First-principles data

Crystal	Symmetry	Case	Functional	Result	measured
CaFe2Si2	I4/mmm	(001) surface	r2SCAN	work function Φ 2.16 eV	-
Cr₃Cu₃Tb₂Te₆	P-3m1, #164	-	r2SCAN	V/N 24.0 A^3/atom	-
TaMo2C2	P-3m1	compare: mixture	BEEF-vdW against the same mixture relaxed again	formation energy from competing phases (BEEF-vdW) 2 meV/atom	-
CrAlCoBSe₆	P-31m, #162	-	r2SCAN+rVV10	magnetic moment per atom 0.21 μB/atom	-
SbTe₃	C2, #5	-	r2SCAN+rVV10	magnetic moment per atom 0.00 μB/atom	-
lithium iodate	P6₃, #173	-	r2SCAN	heat of formation -1.00 eV per atom	formation enthalpy -120.31 kcal/mol (298 K)
NiV2O5	Cmcm	-	r2SCAN+U	volumetric mass density 4.55 g cm⁻³; energy relative to competing phases 44 meV/atom	-
K2Ba2SCl4	I4/mmm	-	r2SCAN	volumetric mass density 3.06 g cm⁻³; energy relative to competing phases 175 meV/atom; atomisation energy per atom 3.89 eV per atom	-
AuGeSe3	P-1	-	r2SCAN+rVV10	volumetric mass density 6.35 g cm⁻³; energy relative to competing phases 104 meV/atom; atomisation energy per atom 3.31 eV per atom	-
Ca₉Li₁₀B₄₈Te₂F₁₀	P4/mmm, #123	NM calculation	r2SCAN+rVV10	heat of formation -1.17 eV per atom	-
Li₂NaB₃C₃	Pnma, #62	-	r2SCAN	incompressibility 151 GPa	-
PdReP₂	P2/m, #10	-	r2SCAN+rVV10	volumetric mass density 10.02 g cm⁻³; energy relative to competing phases 98 meV/atom; atomisation energy per atom 5.25 eV per atom; density of states at the Fermi energy 0.36 per eV per atom	-
SiBI₇	R3, #146	(01-12) surface plane	r2SCAN	specific surface energy 0.03 J/m2	-
Zr2As2Te	P2/m	no spin	r2SCAN+rVV10	heat of formation -1.07 eV per atom	-
Fe2VO5	C2/c	-	r2SCAN+U	incompressibility 207 GPa	-
GeBN₂Cl	Pca2₁, #29	-	r2SCAN+rVV10	magnetic moment per atom 0.00 μB/atom	-